First-principles data

non-crystalline Al$_{2}$O$_{3}$ with 7.2 OH groups per square nanometre and Mo(=NtBu)2(NMe2) grafted onto O by dimethylamine elimination between Mo(=NtBu)2(NMe2)2 and a surface O-H group, H2 adsorbed, surface cell area 2.22 nm² by rev-vdW-DF2//r2SCAN+rVV10 (remark: not checked against measurements; one patch of a glass that a learned potential made; the precursor's own reaction is doubtful; the slab has a lower form) → molecular adsorption energy (negative if bound) -0.08 eV
SiOCH, modeled as methylated amorphous SiO$_{2}$ with 2.8 Si-CH$_{3}$ and 1.4 OH per nm², bis(ethylcyclopentadienyl)ruthenium adsorbed on a full inhibitor layer of (dimethylamino)dimethyl(3,3,3-trifluoropropyl)silane (bound by SiMe2(C2H4CF3)(NMe2) + H* → SiC5H10F3* + C2H7N; 0.7 per nm²), surface cell area 1.45 nm² by rev-vdW-DF2//r2SCAN+rVV10 (remark: not checked against measurements; one patch of a glass that a learned potential made; the slab may have a lower form) → molecular adsorption energy (negative if bound) -0.67 eV